Computed values

Q: What does HSE06 give for Mg6GeO8 (Fm-3m, #225)?
A: The computed band gap is 6.18 eV.

Experimentally, unstrained NbC (NaCl type, Fm-3m) has a band gap of 0 eV (a metal, no gap).
Task: estimate the HSE06 result for rock-salt niobium carbide (Fm-3m, #225) (+5.4% [110]/[001] shear strain).
Answer: computed band gap 0.00 eV

Q: What does HSE06 give for Ba3Sr3As2PBr3 (Cm, #8) (+3.6% biaxial strain parallel to (010))?
A: The computed band gap is 2.02 eV.

Task: estimate the HSE06 result for Au2Si (gold silicide) (Cmc21, #36).
Answer: computed band gap 0.00 eV

Task: estimate the HISS+SOC result for Ti4PdAg intermetallic (Cmmm, #65).
Answer: computed band gap 0.00 eV

Q: What does PBEsol+DMFT give for Mo4SiCN2 (Pmm2, #25)?
A: The computed band gap is 0.00 eV.

Task: estimate the HSE06 result for MgLaCuP2 (magnesium lanthanum copper phosphide) (P3m1, #156).
Answer: computed band gap 1.04 eV

Task: estimate the LDA result for CdAl2SiN4 (I-42m, #121) (at a pressure of 10 GPa).
Answer: computed band gap 2.74 eV

Task: estimate the TM result for In2CuO4 (indium copper oxide) (I4/mmm, #139).
Answer: computed band gap 0.00 eV

Task: estimate the PBEsol result for PdIn3 (Cmcm).
Answer: computed band gap 0.00 eV

Q: What does HSE06 give for Hf2TiGeO8 (C222, #21)?
A: The computed band gap is 4.52 eV.

Q: What does HSE06 give for ordered In0.2Ga0.6Al0.2As (R3m, #160)?
A: The computed band gap is 0.91 eV.

Task: estimate the HSE06+D3(BJ) result for ZrPtSe2Te2 (P3m1, #156) (under uniaxial strain of +1.5% in the [11-20] direction, other dimensions fixed).
Answer: computed band gap 0.00 eV

Q: What does M06 give for ordered AlGaS2.5Se0.5 (C2, #5)?
A: The computed band gap is 2.79 eV.

Q: What does LDA give for GaB4As3PSb (P1, #1) (uniaxial strain ε = -0.8% along [100])?
A: The computed band gap is 0.86 eV.

Q: What does LDA give for BeZnSe2 (P3m1)?
A: The computed band gap is 2.01 eV.